First-principles data

the monoclinic NiPt2Te3 (100) surface (space group C2/m) (d_slab = 8.3 Å) was studied in PW91 (remark: doubtful: it includes the strain energy of another functional's geometry), where its specific surface energy equals 0.47 J/m^2.

The (110) surface of Fe3Si (space group Fm-3m) (7.9 Å film) was studied in SevenNet-l3i5 (machine-learned potential), where its specific surface energy equals 1.41 J/m^2.

the hexagonal TaN (11-20) surface (space group P-6m2) (d_slab = 5.8 Å) was studied in r²SCAN (remark: doubtful: it includes the strain energy of another functional's geometry), where its specific surface energy equals 3.42 J/m^2.

the cubic BiCoZr (110) surface (space group F-43m) (d_slab = 4.4 Å) was studied in GGA-PBE, where its specific surface energy equals 1.31 J/m^2.

Within GGA-PBE, the B2 AlCo (110) surface (d_slab = 10.1 Å) is found to have a specific surface energy of 2.15 J/m^2.

The (100) surface of CoNiAl2 (space group P21) (13.7 Å film) was studied in r²SCAN, where its specific surface energy equals 2.00 J/m^2.

The (100) surface of BaCoNiAs2 (space group I-4m2) (6.1 Å film) was studied in GGA-PBE, where its specific surface energy equals 0.79 J/m^2.

Within GGA-PBE, the rhombohedral TaZrC2 (10-10) surface (space group R-3m) (d_slab = 4.7 Å) is found to have a specific surface energy of 3.70 J/m^2.

Within WC, the L1₂-ordered Pt3Ag (111) surface (d_slab = 6.8 Å) (remark: doubtful: it includes the strain energy of another functional's geometry) is found to have a specific surface energy of 1.57 J/m^2.

Within MEAM (force field), the cubic AlFe (110) surface (space group Pm-3m) (d_slab = 10.1 Å) is found to have a specific surface energy of 1.67 J/m^2.

Within r²SCAN+D3(BJ), the rhombohedral AlInZnO4 (11-20) surface (space group R3m) (d_slab = 8.2 Å) is found to have a specific surface energy of 1.50 J/m^2.

Within GGA-PBEsol, the (11-20) surface of WMo3N4 (space group P-6m2) (4.3 Å film) is found to have a specific surface energy of 2.75 J/m^2.

The (11-20) surface of Cd2HgSeTe2 (space group P3m1) (9.0 Å film) was studied in PBEsol+D3 (remark: doubtful: it includes the strain energy of another functional's geometry), where its specific surface energy equals 0.36 J/m^2.

Within EAM (force field), the L11 CuNi (10-10) surface (d_slab = 5.6 Å) is found to have a specific surface energy of 1.82 J/m^2.

the tetragonal SnScSe2I (100) surface (space group I-4m2) (d_slab = 9.0 Å) was studied in PET-OMat-S (machine-learned potential), where its specific surface energy equals 0.14 J/m^2.

the FeB-type TiSi (001) surface (d_slab = 5.0 Å) was studied in MACE-MPA-0 (machine-learned potential), where its specific surface energy equals 2.28 J/m^2.

the B2 FeCo (110) surface (space group Pm-3m) (d_slab = 9.9 Å) was studied in PET-OMat-S (machine-learned potential), where its specific surface energy equals 2.31 J/m^2.

Within r²SCAN+D3(BJ)-ATM, the (110) surface of TiZrC2 (space group P4/mmm) (20.5 Å film) is found to have a specific surface energy of 1.78 J/m^2.

the Heusler MnCo2Si (110) surface (d_slab = 3.9 Å) was studied in GGA-PBE (remark: doubtful: it includes the strain energy of another functional's geometry), where its specific surface energy equals 2.12 J/m^2.

Within GGA-PBE, the hexagonal close-packed Ni (0001) surface (d_slab = 14.1 Å) (remark: doubtful: it includes the strain energy of another functional's geometry) is found to have a specific surface energy of 1.83 J/m^2. Experiment gives Ni (Fm-3m) a mean surface energy of 2.28 J/m².

the tetragonal NiCo2Mo2 (110) surface (space group I4/mmm) (d_slab = 7.4 Å) was studied in r²SCAN (remark: doubtful: it includes the strain energy of another functional's geometry), where its specific surface energy equals 2.80 J/m^2.

Within GGA-PBEsol, the hexagonal SnFe3 (0001) surface (space group P6_3/mmc) (d_slab = 8.5 Å) is found to have a specific surface energy of 1.69 J/m^2.

the fluorite-type CoSi2 (111) surface (space group Fm-3m) (d_slab = 12.3 Å) was studied in GGA-PBEsol, where its specific surface energy equals 1.74 J/m^2.

the B2 AgSc (110) surface (space group Pm-3m) (d_slab = 7.2 Å) was studied in r²SCAN+rVV10 (remark: doubtful: it includes the strain energy of another functional's geometry), where its specific surface energy equals 1.44 J/m^2.

Within GGA-PBEsol, the orthorhombic TaBiTe4 (100) surface (space group Pmn2_1) (d_slab = 7.7 Å) is found to have a specific surface energy of 0.29 J/m^2.

the orthorhombic ordered Ga0.2Al0.8P (100) surface (space group Imm2) (d_slab = 7.7 Å) was studied in GGA-PBEsol, where its specific surface energy equals 0.97 J/m^2.

Within PET-OMat-S (machine-learned potential), the (001) surface of HfTa2C3 (space group Cmcm) (4.5 Å film) is found to have a specific surface energy of 1.56 J/m^2.

Within GGA-PBEsol, the cubic SnSTe (001) surface (space group F-43m) (d_slab = 5.6 Å) (remark: doubtful: it includes the strain energy of another functional's geometry) is found to have a specific surface energy of 0.28 J/m^2.

the hexagonal Zn2Ag (10-10) surface (space group P6_3/mmc) (d_slab = 8.8 Å) was studied in r²SCAN, where its specific surface energy equals 1.00 J/m^2.

The (010) surface of Ni2GeSi (space group Pmc21) (11.2 Å film) was studied in GGA-PBE (remark: doubtful: it includes the strain energy of another functional's geometry), where its specific surface energy equals 1.92 J/m^2.

the tetragonal AgTi (100) surface (space group P4/nmm) (d_slab = 7.1 Å) was studied in EAM (force field), where its specific surface energy equals 1.30 J/m^2.

the orthorhombic Mo2W (100) surface (space group Fmmm) (d_slab = 4.7 Å) was studied in GGA-PBEsol, where its specific surface energy equals 3.96 J/m^2.